According to RPBE, Zn at the Rh Σ11 (113) symmetric tilt GB with [1-10] tilt axis (fcc) (one solute atom per 0.84 nm²) (remark: the same calculation in r2SCAN missed its lab check) has a lowest segregation energy, referenced to a substitutional site in bulk Rh (negative values favour segregation) of -0.13 eV.